First-principles data

When As substituting for Se (site 1 of 4) in VSe2 (space group P-6m2) (1 in 24) is calculated with rVV10, the a-axis lattice constant is 3.403 Å, the unit-cell parameter c is 24.99 Å, the avg. dopant–NN distance (3 neighbors) is 2.507 Å and the volume change per atom is 0.138 %.
We ran PBEsol on CdIn2GeO6 (space group R3) and found that its theoretical max. energy gap near EF is 0.974 eV and its theoretical energy gap between occupied and unoccupied states is 0.974 eV.
We ran PBEsol on a (110) slab of lanthanum dititanate (thickness ≈ 12 Å, indices referred to the ordered cell, Se substituted for the outermost O) and found that its nearest-neighbor distance averaged over all atoms is 1.939 Å, its z_max − z_min of the atomic positions is 11.71 Å and its first-neighbor distance from a substitutional site to the film's host atoms is 2.422 Å.
We ran PBEsol on the neutral Vac_Hf defect in HfTiCu2Ge4 (space group P4mm) (32-atom supercell, elemental reference states) and found that its ΔEf is 3.4 eV.